compound  space group  system  method  remark  result
Sn₃TeSe₅  -  two-dimensional crystal  PET-MAD-S 1.6 (machine-learned potential)  doubtful: the cell and its end members may not have kept one structure  alloy formation energy referenced to the corresponding SnTe₂ and SnSe₂ sheets 9.743 meV/atom
LuAlO3  R-3c  -  PBE  -  formation energy -3.32 eV per atom
GeSSe  -  two-dimensional crystal  PBE  doubtful  work function 5.79 eV
ordered Hf₀.₅Zr₀.₅Br₄  P2, monoclinic  -  LDA  doubtful: it includes the strain energy of another functional's geometry  formation energy -1.73 eV per atom
ZrCo₂  Fd3̄m, cubic  Nb dopant on a Zr site (Nb(Zr)), substitution level 1/8  LDA  -  cell parameter a 6.723 Å; ⟨d⟩ from the doped site to its 16 NNs 2.792 Å; atomic volume change ΔΩ/Ω_0 -0.789 %
NaLiAl₂O₄  C222₁, orthorhombic  -  PBEsol  -  electron effective mass 0.45 mₑ
BeAlB  -  film with its surfaces parallel to the (110) planes, ca. 9 Å thick  PBEsol+D3  -  work function 4.60 eV
Na₂ReI₆  -  two-dimensional crystal  HSE06  -  largest local spin magnetic moment μ_spin 2.674 μB
Li₂Sb₂Se₃S  Pm, monoclinic  -  r2SCAN  -  average volume per atom 24.1 A^3/atom
LaBC  I4mm  (100) surface, 6.0 Å film  r2SCAN  -  work function 3.38 eV
alumotantite (AlTaO₄)  -  -  PBEsol  -  formation energy -3.03 eV per atom
ferruccite (NaBF₄)  -  (001) facet, film thickness 6.9 Å  PBE  -  electron affinity χ 1.39 eV
NbWTe₄  Cm, monoclinic  two-dimensional crystal, 1-layer  PBE+D3(BJ)  -  formation energy -0.11 eV per atom
ZnSb₂  Pa3̄, cubic  (001) facet, film thickness 6.6 Å  optB88-vdW  doubtful: it includes the strain energy of another functional's geometry  surface energy σ 0.30 J/m^2
Ti₂Mo₃  -  film with its surfaces parallel to the (100) planes, slab thickness ca. 13 Å, Miller indices {211} in the underlying cubic lattice, Ta substitution at the outermost Ti positions  PBE  -  work function 3.33 eV
TiTaC₂  R3̄m, rhombohedral  -  r2SCAN  -  density of states N(E) averaged over approximately E_F ± 0.4 eV 0.281 states/eV per atom